Calculated properties

| Crystal | Space group | System | Theory | Result |
|---|---|---|---|---|
| FePd6Ni | P4/mmm | - | optB86b-vdW | total magnetic moment per atom 0.70 μ_B/atom |
| GdSH | P4/nmm, no. 129 | at 4 GPa | PBEsol | total magnetic moment per atom 2.34 μ_B/atom |
| MgWMn2B4 | Pmmm, no. 47 | - | HISS | elastic Debye temperature θ_D 751.9 K |
| LiCoSi2O6 | R3, no. 146 | - | HSE06 | theoretical E_g (direct) 5.051 eV |
| RbFeF6 | R-3m, no. 166 | in the RbRuF6 lattice | r²SCAN | compression modulus 13 GPa |
| Hf2Al | I4/mmm, no. 139 | - | PET-OMat-S (machine-learned potential) | enthalpy of formation -0.25 eV atom⁻¹ |
| Hf2In2C | R-3m | +3% biaxial strain in the (0001) plane | r²SCAN+SOC | mean density of states in a window of roughly ±0.2 eV centred on E_F 0.333 states/eV per atom |
| Li9Mg2CdO3 | P-3m1, no. 164 | - | vdW-DF-cx | mean density of states in a window of roughly ±0.4 eV centred on E_F 0.395 states/eV per atom |